crystal	space group	system	lab value	method	remark	CBM depth below vacuum [eV]
GaAlN2	-	(110) film, about 8 Å thick ({100} on the underlying cubic axes)	-	WC	-	3.42
tetragonal ZrSiO4 (zirconium orthosilicate)	I-4m2, no. 119	(100) surface, 3.7 Å thick film	-	RPBE	-	3.32
GeSiN2O	Cc	(010) surface, 11.4 Å film	-	HSE06@PBE	-	3.80
monoclinic CsSbO2(001)	C2/c, no. 15	4.7 Å thick film	-	HSE06@PBE	-	1.65
LiInBr2I2	P2/m	sheet, 1 layer	-	PBE+D3	-	4.96
orthorhombic ordered GeS0.5Se0.5	Pmc21, no. 26	freestanding sheet, layer count 4	-	DFT (LDA)	doubtful	3.78
Ga2AlAs3	-	slab model of the (11-20) surface, parent-cubic {110} orientation, thickness of about 8 Å, with replacement of the outermost arsenic by antimony	-	DFT (LDA)	-	4.27
MgCd2O3	P3m1	(11-20) surface, 3.4 Å film	-	DFT (PBEsol)	-	3.92
orthorhombic Ta2O5 (tantala)	Pmmn, no. 59	(010) surface, 19.7 Å thick film	Ta2O5 (phase not stated): electron affinity 3.3 eV	HSEsol	-	4.26
ordered Mg0.5Zn0.5O	-	slab model of the (110) surface, roughly 8 Å in thickness, corresponding to a {100} face of the cubic parent	-	DFT (LDA)	-	3.54
monoclinic ordered SnS0.5Se0.5	P21/m, no. 11	freestanding sheet, thickness 1 layer	-	rev-vdW-DF2	-	3.58
GeTe	Pnma	(001) surface, 8.5 Å film	GeTe (R3m): electron affinity 4.2 eV (2e+20 carriers per cm³, from Al-Al2O3-GeTe junction, tunnelling)	DFT (PBE)	-	4.02
BiGaS3	-	freestanding sheet	-	DFT (PBEsol)	-	4.74
orthorhombic Ga3P2As(010)	Imm2, no. 44	5.8 Å thick film	-	HSE06@PBE	-	4.76
ordered MoSe0.25S1.25Te0.5	-	freestanding sheet	-	hybrid DFT (HSE06)	doubtful	3.95
monoclinic ordered SnSe0.75S1.25	Cm, no. 8	freestanding sheet, thickness 1 layer	-	PBE+D3	doubtful	5.29